DFT results

| compound | symmetry | functional | remark | formation energy per atom [eV atom⁻¹] |
|---|---|---|---|---|
| NaAlS2 | C2/c | DFT-LDA | doubtful: it relaxed to a cell whose proportions differ from the given one's by over 8% | -1.29 |
| TiPd2In | Fm-3m | r2SCAN+rVV10 | doubtful: it includes the strain energy of another functional's geometry | -0.63 |